[r²SCAN] ZnTa₃N [Cmcm, orthorhombic], at 6 GPa: density of states within about 0.2 eV of the Fermi level = 0.338 states/eV per atom
[r²SCAN+D3(BJ)] Nb₂CSe₂ [R3̄m, rhombohedral]: density of states within about 0.2 eV of the Fermi level = 0.209 states/eV per atom
[r²SCAN] cubic Laves phase Co₂Ta: density of states within about 0.2 eV of the Fermi level = 0.778 states/eV per atom, spin polarisation near the Fermi level = 24.42 %, shear modulus (Hill average) = 104.0 GPa, Young's modulus (Hill average) = 271.3 GPa, elastic constant C11 = 334.8 GPa, elastic constant C12 = 178.8 GPa
[PBEsol] LaLi2Au3 [P4/mmm]: density of states within about 0.2 eV of the Fermi level = 0.522 states/eV per atom
[r²SCAN] Co₂IrRu₃Mo₂ [Pmm2, orthorhombic], on the lattice of Ta2Ru3IrCo2: density of states within about 0.2 eV of the Fermi level = 0.763 states/eV per atom
[r²SCAN] MnZr₂ [I4/mmm, tetragonal]: density of states within about 0.2 eV of the Fermi level = 1.128 states/eV per atom, mean Fermi velocity = 2.869 10⁵ m/s
[r²SCAN] Sr2CoGe [R3m], on the lattice of Sr2IrGe: density of states within about 0.2 eV of the Fermi level = 1.018 states/eV per atom, Poisson's ratio (Hill average) = 0.265
[MS2] BiAuNi₂ [F4̄3m, cubic]: density of states within about 0.2 eV of the Fermi level = 0.868 states/eV per atom, mean Fermi velocity = 3.674 10⁵ m/s
[MS-B86bl] Si₄Se₅O [C2/m, monoclinic]: density of states within about 0.2 eV of the Fermi level = 0.311 states/eV per atom
[LDA] Ta3C4 [Immm] (remark: doubtful: the cell's symmetry or starting geometry may have kept it from a lower structure): density of states within about 0.2 eV of the Fermi level = 0.399 states/eV per atom
[r²SCAN] Sn₂NbTiAs₂ [P4mm, tetragonal]: density of states within about 0.2 eV of the Fermi level = 0.295 states/eV per atom
[PBEsol] ZnAg₂Sm [R3̄m, rhombohedral] (remark: doubtful): density of states within about 0.2 eV of the Fermi level = 3.088 states/eV per atom